First-principles data

r2SCAN predicts that Pt6FeSc (#123) has a colour CIELAB (L*) of 84, a colour CIELAB (a*) of -3, a colour CIELAB (b*) of 1 and a colour CIELAB (C*) of 3.
r2SCAN predicts that CuPtTi2 (#139) has a magnetic moment of 0.00 μB/atom.
r2SCAN+U predicts that CrAlNa2O4 (#10) has an electron effective mass of 2.10 m_e.
r2SCAN predicts that CuMg3Ca (#65) has a nearest neighbours (Mg–Cu) of 2.66 Å and a nearest neighbours (Ca–Cu) of 3.08 Å.
r2SCAN+U predicts that Mn2MgSi4O12 (#5) has a theoretical band gap of 1.38 eV.
r2SCAN+U shifted to the HSE06 gap gives VTiO4 (#14) a refractive index at 589 nm (at 11° from a) of 2.70, a refractive index at 589 nm (along b) of 2.73 and a refractive index at 589 nm (at 12° from c) of 2.73.
r2SCAN gives Zn2NiY (#63) a colour CIELAB (L*) of 83, a colour CIELAB (a*) of 1, a colour CIELAB (b*) of 6 and a colour CIELAB (C*) of 6.
r2SCAN gives RuCoLaB2 (#119) a shear modulus of 67.3 GPa, a Young's modulus of 173 GPa, a Poisson ratio of 0.28, a density of 7.30 g/cm³, a hydrostatic bulk modulus of 128 GPa and a universal anisotropy index of 1.4.
r2SCAN predicts that SnCuPd2 (#51) has an interband ε2 (0.5 eV) of 49, an interband ε2 (0.75 eV) of 38, an interband ε2 (1 eV) of 28, an interband ε2 (1.25 eV) of 25, an interband ε2 (1.5 eV) of 25 and an interband ε2 (2 eV) of 20.
r2SCAN gives AgTlLi2Cl6 (#146) a band centre from the valence band top (filled shells, Cl 3p) of -2.32 eV.
r2SCAN gives InRh2Ge (#59) a states at the Fermi level per eV per atom of its element (Rh 4d) of 0.34, a states at the Fermi level per eV per atom of its element (In 5s) of 0.043, a states at the Fermi level per eV per atom of its element (In 5p) of 0.32, a states at the Fermi level per eV per atom of its element (Ge 4s) of 0.068 and a states at the Fermi level per eV per atom of its element (Ge 4p) of 0.17.
r2SCAN gives MnHf4N5 (I4/m) a magnetic moment of 0.00 μB/atom.
r2SCAN+rVV10 predicts that RbIn2AcBr6 (R3) has an electrons per atom (filled shells, Ac 5f) of 0.4, a band centre from the valence band top (filled shells, Ac 5f) of -2.06 eV, an electrons per atom (filled shells, Br 4p) of 5.4 and a band centre from the valence band top (filled shells, Br 4p) of -2.13 eV.
r2SCAN predicts that PdY2Si2 (#12) has a bulk modulus of 105 GPa.
r2SCAN gives Ti4AlN2 (Cmcm) a plasma frequency of 3.05 eV, a rms Fermi velocity of 3.08 ×10⁵ m/s, a resistivity times mean free path of 17.3 ×10⁻¹⁶ Ω m², a lowest plasma frequency of 1.81 eV, a highest plasma frequency of 4.34 eV and a resistivity times mean free path along best axis of 8.80 ×10⁻¹⁶ Ω m².
r2SCAN predicts that CoScSi3 (#107) has a reflectance (450 nm) of 57 %, a reflectance (550 nm) of 59 %, a reflectance (633 nm) of 60 % and a reflectance (650 nm) of 60 %.
r2SCAN+rVV10 predicts that ordered VTe0.5Se1.5 (#187) has an electrons per atom (filled shells, Se 4p) of 4.4 and a band centre from the Fermi level (filled shells, Se 4p) of -3.16 eV.
r2SCAN shifted to the HSE06 gap gives Bi2Sr2O2S3 (#12) a theoretical onset above band gap of 0.15 eV, an onset of direct absorption at 10 per μm of 3.01 eV, a direct absorption at 589 nm of 0.00 per μm and an efficiency of an ideal solar cell 0.5 μm thick by direct absorption of 16.1 %.
r2SCAN predicts that SnAu2Ba2P (#187) (remark: metallic, and in good metals electrons carry most of the heat) has a bulk over shear modulus of 2.18, a longitudinal sound speed of 3.35 km/s, a transverse sound speed of 1.78 km/s, a mean sound speed of 1.99 km/s, a Debye temperature of 193 K and a minimum lattice thermal conductivity of 0.41 W/(m K).
r2SCAN shifted to the HSE06 gap gives NbTiBaNaO6 (#216) an onset of direct absorption at 10 per μm of 3.80 eV, a direct absorption at 589 nm of 0.00 per μm and an efficiency of an ideal solar cell 0.5 μm thick by direct absorption of 1.7 %.
r2SCAN predicts that ZnPd2Zr2 (#127) has a reflectance (450 nm) of 55 %, a reflectance (550 nm) of 54 %, a reflectance (633 nm) of 49 % and a reflectance (650 nm) of 50 %.
r2SCAN predicts that BaAu2Zn6 (P4/mmm) has a states at the Fermi level of 0.32 per eV per atom.
r2SCAN+rVV10 gives Cs2TcBr6 (Fm-3m) an energy above hull of 0.0 meV/atom, a cohesive energy of 3.27 eV/atom and a density of 4.67 g/cm³.
r2SCAN gives Na3Y2MnSe6 (C2/m) a states at the Fermi level per eV per atom of its element (Y 4d) of 0.039, a states at the Fermi level per eV per atom of its element (Mn 3d) of 0.42 and a states at the Fermi level per eV per atom of its element (Se 4p) of 0.22.
r2SCAN gives RhTiZr (#129) a quadrupole coupling size (Ti) of 4.49 MHz, a highest NQR line (Ti) of 0.962 MHz, a field gradient Vzz (Rh) of -0.83 ×10²¹ V/m² and a field gradient's asymmetry (Rh) of 0.00.
r2SCAN gives Al5Au5Ba2 (#38) a unscreened plasma energy of free electrons of 3.03 eV, a least unscreened plasma energy over polarisations of 2.84 eV, a lowest plasmon of 10.62 eV, a plasmonic quality −ε1/ε2 at 633 nm of 0.09, a sunlight absorbed by an opaque piece of 42 % and a daylight through a 10 nm film of 23 %.
r2SCAN+rVV10 predicts that C10H11NTe (#2) has an electron effective mass of 3.90 m_e.
r2SCAN gives Y2CN3Br (#65) an electron effective mass of 0.73 m_e.
r2SCAN gives Ir9FeZr2 (#123) a log moment slope with log volume of 0.74 and a hydrostatic bulk modulus of 294 GPa.
r2SCAN gives Ir2Rh4Fe3 (#12) a plasma frequency of 3.65 eV, a rms Fermi velocity of 2.73 ×10⁵ m/s, a resistivity times mean free path of 11.8 ×10⁻¹⁶ Ω m², a lowest plasma frequency of 1.84 eV, a highest plasma frequency of 5.49 eV and a resistivity times mean free path along best axis of 5.92 ×10⁻¹⁶ Ω m².
r2SCAN+U gives Fe2MnF6 (#136) a largest spin moment within a sphere of 4.22 μB, a mean spin splitting in the top 1 eV of filled states of 0.046 eV, a mean spin splitting in the bottom 1 eV of empty states of 0.019 eV and a best other order less best altermagnet of 3.6 meV per magnetic atom.
r2SCAN predicts that Hf7SiO16 (#1) has an electron effective mass of 5.30 m_e.